First-principles data

r²SCAN run on EuNi₅P₃ [Cmcm] finished: Fermi-level density of states = 0.54 per eV per atom
r²SCAN run on O3-NaVS₂ [R3̄m] finished: Fermi-level density of states = 0.15 per eV per atom
r²SCAN run on YCo₂GaC [Cmcm] finished: Fermi-level density of states = 0.53 per eV per atom
r²SCAN run on Hg₂Tl₆Sb [P6̄2m] finished: Fermi-level density of states = 0.26 per eV per atom